- Co₂Cu₂Pt [R3̄m], at the lattice parameters of Co₂NiCu₂: DFT-PBEsol density of states within about 0.2 eV of the Fermi level 0.776 states/eV per atom, spin polarisation near the Fermi level -59.05 %, largest spin moment on one atom 1.576 μB
- CoGe₃Pd₃Ti₂ [Amm2]: optB88-vdW density of states within about 0.2 eV of the Fermi level 0.856 states/eV per atom, spin polarisation near the Fermi level 10.20 %, largest spin moment on one atom 0.935 μB
- BaIr₂Tl₅ [Immm], at 1.5 GPa: DFT-PBEsol density of states within about 0.2 eV of the Fermi level 0.459 states/eV per atom
- CdCu₂Sc₃ [P4/mmm]: WC density of states within about 0.2 eV of the Fermi level 0.753 states/eV per atom
- Nb₅Ta₄ [P3̄m1]: N12-SX density of states within about 0.2 eV of the Fermi level 1.033 states/eV per atom
- CuTi₃ [Pm3̄m]: optB88-vdW density of states within about 0.2 eV of the Fermi level 1.674 states/eV per atom, mean Fermi velocity 1.714 10⁵ m/s
- A15 V3Au [Pm-3n], +1% uniaxial strain along [110]: DFT-PBEsol density of states within about 0.2 eV of the Fermi level 1.754 states/eV per atom, energy relative to the unstrained cell 0.664 meV/atom, uniaxial stress, positive in tension 1.627 GPa
- AsBiTi₂ [R3̄m], at the lattice parameters of Zr₂BiAs: DFT (LDA) density of states within about 0.2 eV of the Fermi level 0.776 states/eV per atom, mean Fermi velocity 2.301 10⁵ m/s
- C₂Cr₃N₃Ta₂ [P3m1]: vdW-DF3-opt2 density of states within about 0.2 eV of the Fermi level 0.253 states/eV per atom
- BiGaAs2 [R3m], on the lattice of BiSbAs2: mBEEF density of states within about 0.2 eV of the Fermi level 0.161 states/eV per atom, mean Fermi velocity 4.015 10⁵ m/s
- Fe₂PtRh₅ [I4/mmm], biaxially strained by +3% in the (001) plane: DFT-PBEsol density of states within about 0.2 eV of the Fermi level 1.009 states/eV per atom, spin polarisation near the Fermi level 22.38 %, largest spin moment on one atom 3.031 μB, energy relative to the unstrained cell 23.49 meV/atom, mean in-plane stress, positive in tension 8.959 GPa
- Mo4CoRh [F-43m], on the lattice of Cr4CoRh: DFT (LDA) density of states within about 0.2 eV of the Fermi level 0.670 states/eV per atom
- FeGa₂Zr₂ [P4/mbm]: optB88-vdW density of states within about 0.2 eV of the Fermi level 0.713 states/eV per atom, spin polarisation near the Fermi level -12.32 %, largest spin moment on one atom 1.804 μB
- AuCd-type NbPt: WC+SOC density of states within about 0.2 eV of the Fermi level 0.863 states/eV per atom, mean Fermi velocity 3.925 10⁵ m/s
- Ca₂Rh₃Zn [R3̄m]: DFT-r2SCAN density of states within about 0.2 eV of the Fermi level 0.760 states/eV per atom
- NiPtSn₈ [C222]: LAK density of states within about 0.2 eV of the Fermi level 0.353 states/eV per atom
- Cu₂InRh [Pmm2]: DFT-PBEsol density of states within about 0.2 eV of the Fermi level 0.445 states/eV per atom, shear modulus (Hill average) 55.14 GPa, Young's modulus (Hill average) 147.6 GPa, Poisson's ratio (Hill average) 0.338, longitudinal speed of sound in a polycrystal 4.729 km/s, transverse speed of sound in a polycrystal 2.340 km/s
- RhRuZr₄ [P4/mmm]: WC density of states within about 0.2 eV of the Fermi level 0.786 states/eV per atom
- Hf2S3Te [P3m1], on the lattice of Pt2S3Te: DFT (LDA) (remark: doubtful: it relaxed to a cell whose proportions differ from the given one's by over 8%) density of states within about 0.2 eV of the Fermi level 0.283 states/eV per atom
- PdNi2Si6 [I4/mmm]: DFT (LDA) density of states within about 0.2 eV of the Fermi level 0.316 states/eV per atom
- Ti2AlC MAX phase [P63/mmc], +3% biaxial strain in the (10-10) plane: DFT-HSE06 density of states within about 0.2 eV of the Fermi level 0.242 states/eV per atom, energy relative to the unstrained cell 26.19 meV/atom, mean in-plane stress, positive in tension 9.475 GPa
- FePt4Zn [P4/mmm], -4.5% biaxial strain in the (001) plane: DFT (LDA) density of states within about 0.2 eV of the Fermi level 0.682 states/eV per atom, spin polarisation near the Fermi level -0.50 %, largest spin moment on one atom 2.673 μB, magnetocrystalline anisotropy (positive for an easy axis) 0.818 meV/atom, magnetocrystalline anisotropy per volume (positive for an easy axis) 9.877 MJ/m³, orbital moment of the most magnetic element 0.052 μB
- Al₃Cu₂Eu [P6/mmm]: PBEsol+U (remark: doubtful) density of states within about 0.2 eV of the Fermi level 0.295 states/eV per atom
- Ag₂AuSn [P4/mmm], at the lattice parameters of Cu₂AuSn: SCAN density of states within about 0.2 eV of the Fermi level 0.250 states/eV per atom, mean Fermi velocity 12.28 10⁵ m/s